Crystal; Space group; Case; Method; Remark; Result
In5PAs4; R3m; -; PBEsol; -; formation energy -0.19 eV/atom
YMn2O4; C2/c; +1% (001) biaxial strain; PBE; not the ground state; net magnetic moment 1.29 μB/atom
Rb2CuCl4 (rubidium tetrachlorocuprate); Cmce; -1% (001) biaxial strain; SevenNet-0 (machine-learned potential); -; "energy relative to the unstrained cell 0.567 meV/atom; mean in-plane stress, positive in tension -0.316 GPa"
Y3Sc2AlN6; P3m1; -; PET-OMat-S (machine-learned potential); -; elastic constant C44 110.9 GPa
LaLuO3 (lanthanum lutetium oxide); C2/m; under uniaxial strain of +0.75% in the [010] direction; MACE-MPA-0 (machine-learned potential); -; "energy relative to the unstrained cell 0.245 meV/atom; uniaxial stress, positive in tension 0.707 GPa"
SiGe5N8; Pm; under uniaxial strain of +0.75% in the [001] direction; r²SCAN+D3(BJ)-ATM; -; calculated band gap 3.09 eV
MgPb; P4/mmm; -; PBE+D3(BJ); -; "density of states within about 0.2 eV of the Fermi level 0.437 states/eV per atom; mean Fermi velocity 12.31 10⁵ m/s"
CrAsSe4; -; 2D sheet; HSEsol; -; calculated band gap 0.00 eV